First-principles data

melt-quenched amorphous InGaZnO4 (quench rate 270 K/ps), O atom (of those within 4 Å) whose 1s level changes most at an O vacancy holding one H (charge -1; with two electrons trapped on metals)
functional: LAK ΔSCF on r²SCAN geometries
remark: not checked against measurements; a learned potential made the glass; most sites may ionize in a larger cell; some sites aren't minima in HSE06; some sites include a lasting rearrangement of the glass; most sites are probably less stable than at charge +1
1σ of the O 1s CLS (N = 26 sites): 0.56 eV